DFT results

HSE06 gives Mn on Hf's site in HfZrO4 (Pc) (net spin 3 μB at charge 0 and 4 μB at charge -1) a total mass-weighted distortion ΔQ (0/-1) of 2.88 amu^½ Å and a largest atomic displacement between the 0 and -1 charge states of 0.35 Å.
HSE06 predicts that H interstitial near the amorphous HfO2/amorphous InGaZn4O7 interface (5.8 Å into the amorphous HfO2 from interface 2, bonded to 1 O at charge +1, bonded to 2 Hf at charge -1) (remark: one site in one model; one charge is only metastable; its depth differs with its charge; this method missed its lab check; includes rebonding) has a mass-weighted distortion ΔQ (+1/-1) of 13.1 amu^½ Å.
DD-r2SCAN predicts that a complex of a phosphorus dopant on a silicon site and interstitial hydrogen in 4H-SiC (on the hexagonal site of Si, net spin 1 μB at charge +1 and 0 μB at charge 0, in a metastable form at charge 0) (remark: one charge is never the lowest (negative U)) has a total mass-weighted distortion ΔQ (+1/0) of 1.19 amu^½ Å and a largest atomic displacement between the +1 and 0 charge states of 0.19 Å.
DD-r2SCAN gives interstitial hydrogen in wurtzite AlN (P6_3mc, hexagonal) (net spin 1 μB at charge 0 and 0 μB at charge -1) (remark: one charge is never the lowest (negative U)) a total mass-weighted distortion ΔQ (0/-1) of 1.56 amu^½ Å and a largest atomic displacement between the 0 and -1 charge states of 0.23 Å.